Computed values

gaseous As(NH2)3, name: triaminoarsine
functional: binary-encounter-Bethe (BEB) theory on Hartree-Fock orbitals with an ωB97M-V threshold
remark: not checked against measurements
electron-impact TICS at 10 eV: 0.213 Å²
electron-impact TICS at 12 eV: 0.741 Å²
electron-impact TICS at 15 eV: 1.94 Å²
electron-impact TICS at 20 eV: 4.21 Å²
electron-impact TICS at 30 eV: 7.64 Å²
electron-impact TICS at 50 eV: 10.5 Å²

gaseous AlH2(SiMe3), name: dihydrido(trimethylsilyl)aluminium
functional: binary-encounter-Bethe (BEB) theory on Hartree-Fock orbitals with an ωB97M-V threshold
remark: not checked against measurements
electron-impact TICS at 10 eV: 0.312 Å²
electron-impact TICS at 12 eV: 0.962 Å²
electron-impact TICS at 15 eV: 2.71 Å²
electron-impact TICS at 20 eV: 6.85 Å²
electron-impact TICS at 30 eV: 12.2 Å²
electron-impact TICS at 50 eV: 15.9 Å²

gaseous OsOCl2, name: dichlorooxoosmium
functional: binary-encounter-Bethe (BEB) theory on Hartree-Fock orbitals with an ωB97M-V threshold
remark: not checked against measurements; Hartree-Fock's electronic state may differ from DFT's
electron-impact TICS at 10 eV: 0.0764 Å²
electron-impact TICS at 12 eV: 0.366 Å²
electron-impact TICS at 15 eV: 1.25 Å²
electron-impact TICS at 20 eV: 3.81 Å²
electron-impact TICS at 30 eV: 7.57 Å²
electron-impact TICS at 50 eV: 10.8 Å²

gaseous Ti(NH2)3(NMe2), name: triamido(dimethylamido)titanium
functional: binary-encounter-Bethe (BEB) theory on Hartree-Fock orbitals with an ωB97M-V threshold
remark: not checked against measurements; Hartree-Fock's electronic state may differ from DFT's
electron-impact TICS at 10 eV: 0.344 Å²
electron-impact TICS at 12 eV: 1.22 Å²
electron-impact TICS at 15 eV: 2.95 Å²
electron-impact TICS at 20 eV: 6.91 Å²
electron-impact TICS at 30 eV: 12.8 Å²
electron-impact TICS at 50 eV: 17.9 Å²

gaseous NiI2, name: nickel diiodide
functional: binary-encounter-Bethe (BEB) theory on Hartree-Fock orbitals with an ωB97M-V threshold
remark: not checked against measurements; Hartree-Fock's electronic state may differ from DFT's
electron-impact TICS at 10 eV: 0.120 Å²
electron-impact TICS at 12 eV: 1.37 Å²
electron-impact TICS at 15 eV: 4.04 Å²
electron-impact TICS at 20 eV: 7.35 Å²
electron-impact TICS at 30 eV: 10.9 Å²
electron-impact TICS at 50 eV: 13.0 Å²

gaseous SiFI3, name: fluorotriiodosilane
functional: binary-encounter-Bethe (BEB) theory on Hartree-Fock orbitals with an ωB97M-V threshold
remark: not checked against measurements
electron-impact TICS at 10 eV: 0.0642 Å²
electron-impact TICS at 12 eV: 1.32 Å²
electron-impact TICS at 15 eV: 4.55 Å²
electron-impact TICS at 20 eV: 9.06 Å²
electron-impact TICS at 30 eV: 14.4 Å²
electron-impact TICS at 50 eV: 17.7 Å²

gaseous InClBr, name: bromochloroindium
functional: binary-encounter-Bethe (BEB) theory on Hartree-Fock orbitals with an ωB97M-V threshold
remark: not checked against measurements
electron-impact TICS at 10 eV: 0.121 Å²
electron-impact TICS at 12 eV: 0.481 Å²
electron-impact TICS at 15 eV: 2.23 Å²
electron-impact TICS at 20 eV: 5.03 Å²
electron-impact TICS at 30 eV: 8.17 Å²
electron-impact TICS at 50 eV: 10.6 Å²

gaseous W(CO)4, name: tetracarbonyltungsten
functional: binary-encounter-Bethe (BEB) theory on Hartree-Fock orbitals with an ωB97M-V threshold
remark: not checked against measurements; Hartree-Fock's electronic state may differ from DFT's
electron-impact TICS at 10 eV: 0.967 Å²
electron-impact TICS at 12 eV: 2.02 Å²
electron-impact TICS at 15 eV: 3.31 Å²
electron-impact TICS at 20 eV: 5.76 Å²
electron-impact TICS at 30 eV: 10.5 Å²
electron-impact TICS at 50 eV: 14.8 Å²

gaseous SiMe3(CH2tBu), name: trimethyl(neopentyl)silane
functional: binary-encounter-Bethe (BEB) theory on Hartree-Fock orbitals with an ωB97M-V threshold
remark: not checked against measurements
electron-impact TICS at 10 eV: 0.0389 Å²
electron-impact TICS at 12 eV: 0.435 Å²
electron-impact TICS at 15 eV: 2.32 Å²
electron-impact TICS at 20 eV: 8.11 Å²
electron-impact TICS at 30 eV: 16.6 Å²
electron-impact TICS at 50 eV: 23.6 Å²

gaseous TeCl(NH2), name: amidochlorotellurium
functional: binary-encounter-Bethe (BEB) theory on Hartree-Fock orbitals with an ωB97M-V threshold
remark: not checked against measurements
electron-impact TICS at 10 eV: 0.399 Å²
electron-impact TICS at 12 eV: 0.972 Å²
electron-impact TICS at 15 eV: 2.48 Å²
electron-impact TICS at 20 eV: 4.95 Å²
electron-impact TICS at 30 eV: 8.08 Å²
electron-impact TICS at 50 eV: 10.3 Å²

gaseous TaI5, name: tantalum pentaiodide
functional: binary-encounter-Bethe (BEB) theory on Hartree-Fock orbitals with an ωB97M-V threshold
remark: not checked against measurements; its ionization threshold is unsure; Hartree-Fock's electronic state may differ from DFT's
electron-impact TICS at 10 eV: 0.718 Å²
electron-impact TICS at 12 eV: 3.30 Å²
electron-impact TICS at 15 eV: 8.98 Å²
electron-impact TICS at 20 eV: 16.9 Å²
electron-impact TICS at 30 eV: 25.2 Å²
electron-impact TICS at 50 eV: 29.6 Å²

gaseous AsMe2(NHMe), name: dimethyl(methylamino)arsine
functional: binary-encounter-Bethe (BEB) theory on Hartree-Fock orbitals with an ωB97M-V threshold
remark: not checked against measurements
electron-impact TICS at 10 eV: 0.366 Å²
electron-impact TICS at 12 eV: 1.09 Å²
electron-impact TICS at 15 eV: 2.45 Å²
electron-impact TICS at 20 eV: 5.75 Å²
electron-impact TICS at 30 eV: 10.5 Å²
electron-impact TICS at 50 eV: 14.3 Å²

gaseous Zr(SiH3)4, name: tetrakis(silyl)zirconium
functional: binary-encounter-Bethe (BEB) theory on Hartree-Fock orbitals with an ωB97M-V threshold
remark: not checked against measurements; Hartree-Fock's electronic state may differ from DFT's
electron-impact TICS at 10 eV: 0.709 Å²
electron-impact TICS at 12 eV: 2.27 Å²
electron-impact TICS at 15 eV: 5.89 Å²
electron-impact TICS at 20 eV: 11.9 Å²
electron-impact TICS at 30 eV: 19.4 Å²
electron-impact TICS at 50 eV: 23.5 Å²

gaseous Se(SiH3), name: (silyl)selenium
functional: binary-encounter-Bethe (BEB) theory on Hartree-Fock orbitals with an ωB97M-V threshold
remark: not checked against measurements
electron-impact TICS at 10 eV: 0.0893 Å²
electron-impact TICS at 12 eV: 0.583 Å²
electron-impact TICS at 15 eV: 1.92 Å²
electron-impact TICS at 20 eV: 4.13 Å²
electron-impact TICS at 30 eV: 6.85 Å²
electron-impact TICS at 50 eV: 8.46 Å²

gaseous GeH3(OtBu), name: (tert-butoxy)germane
functional: binary-encounter-Bethe (BEB) theory on Hartree-Fock orbitals with an ωB97M-V threshold
remark: not checked against measurements
electron-impact TICS at 10 eV: 0.0412 Å²
electron-impact TICS at 12 eV: 0.297 Å²
electron-impact TICS at 15 eV: 1.48 Å²
electron-impact TICS at 20 eV: 4.99 Å²
electron-impact TICS at 30 eV: 10.4 Å²
electron-impact TICS at 50 eV: 15.0 Å²

gaseous Si(O)Me2, name: dimethyloxosilicon
functional: binary-encounter-Bethe (BEB) theory on Hartree-Fock orbitals with an ωB97M-V threshold
remark: not checked against measurements
electron-impact TICS at 10 eV: 0.0203 Å²
electron-impact TICS at 12 eV: 0.254 Å²
electron-impact TICS at 15 eV: 0.959 Å²
electron-impact TICS at 20 eV: 3.07 Å²
electron-impact TICS at 30 eV: 6.38 Å²
electron-impact TICS at 50 eV: 9.25 Å²

gaseous AlEt2Cl, name: chlorodiethylaluminium
functional: binary-encounter-Bethe (BEB) theory on Hartree-Fock orbitals with an ωB97M-V threshold
remark: not checked against measurements
electron-impact TICS at 10 eV: 0.0883 Å²
electron-impact TICS at 12 eV: 0.443 Å²
electron-impact TICS at 15 eV: 2.14 Å²
electron-impact TICS at 20 eV: 6.26 Å²
electron-impact TICS at 30 eV: 12.0 Å²
electron-impact TICS at 50 eV: 16.5 Å²

gaseous SnCl3(SMe), name: trichloro(methanethiolato)tin
functional: binary-encounter-Bethe (BEB) theory on Hartree-Fock orbitals with an ωB97M-V threshold
remark: not checked against measurements
electron-impact TICS at 10 eV: 0.0254 Å²
electron-impact TICS at 12 eV: 0.395 Å²
electron-impact TICS at 15 eV: 2.19 Å²
electron-impact TICS at 20 eV: 6.68 Å²
electron-impact TICS at 30 eV: 12.7 Å²
electron-impact TICS at 50 eV: 17.4 Å²

gaseous BiH, name: bismuth monohydride
functional: binary-encounter-Bethe (BEB) theory on Hartree-Fock orbitals with an ωB97M-V threshold
remark: not checked against measurements
electron-impact TICS at 10 eV: 0.847 Å²
electron-impact TICS at 12 eV: 1.77 Å²
electron-impact TICS at 15 eV: 3.08 Å²
electron-impact TICS at 20 eV: 4.49 Å²
electron-impact TICS at 30 eV: 5.88 Å²
electron-impact TICS at 50 eV: 6.26 Å²

gaseous SnMe3(OMe), name: methoxotrimethyltin
functional: binary-encounter-Bethe (BEB) theory on Hartree-Fock orbitals with an ωB97M-V threshold
remark: not checked against measurements
electron-impact TICS at 10 eV: 0.126 Å²
electron-impact TICS at 12 eV: 0.626 Å²
electron-impact TICS at 15 eV: 1.90 Å²
electron-impact TICS at 20 eV: 5.74 Å²
electron-impact TICS at 30 eV: 11.3 Å²
electron-impact TICS at 50 eV: 15.9 Å²

gaseous TeCl3, name: tellurium trichloride
functional: binary-encounter-Bethe (BEB) theory on Hartree-Fock orbitals with an ωB97M-V threshold
remark: not checked against measurements
electron-impact TICS at 10 eV: 0.0613 Å²
electron-impact TICS at 12 eV: 0.351 Å²
electron-impact TICS at 15 eV: 1.91 Å²
electron-impact TICS at 20 eV: 5.37 Å²
electron-impact TICS at 30 eV: 9.75 Å²
electron-impact TICS at 50 eV: 13.1 Å²

gaseous LiCp, name: (cyclopentadienyl)lithium
functional: binary-encounter-Bethe (BEB) theory on Hartree-Fock orbitals with an ωB97M-V threshold
remark: not checked against measurements
electron-impact TICS at 10 eV: 0.975 Å²
electron-impact TICS at 12 eV: 1.91 Å²
electron-impact TICS at 15 eV: 3.36 Å²
electron-impact TICS at 20 eV: 6.06 Å²
electron-impact TICS at 30 eV: 9.87 Å²
electron-impact TICS at 50 eV: 12.8 Å²

gaseous GaCl2(OPh), name: dichloro(phenoxo)gallium
functional: binary-encounter-Bethe (BEB) theory on Hartree-Fock orbitals with an ωB97M-V threshold
remark: not checked against measurements
electron-impact TICS at 10 eV: 0.341 Å²
electron-impact TICS at 12 eV: 1.04 Å²
electron-impact TICS at 15 eV: 2.85 Å²
electron-impact TICS at 20 eV: 7.32 Å²
electron-impact TICS at 30 eV: 14.0 Å²
electron-impact TICS at 50 eV: 20.0 Å²

gaseous VO(OiPr), name: isopropoxooxovanadium
functional: binary-encounter-Bethe (BEB) theory on Hartree-Fock orbitals with an ωB97M-V threshold
remark: not checked against measurements; its ionization threshold is unsure; Hartree-Fock's electronic state may differ from DFT's
electron-impact TICS at 10 eV: 0.219 Å²
electron-impact TICS at 12 eV: 0.515 Å²
electron-impact TICS at 15 eV: 1.68 Å²
electron-impact TICS at 20 eV: 4.64 Å²
electron-impact TICS at 30 eV: 9.11 Å²
electron-impact TICS at 50 eV: 13.1 Å²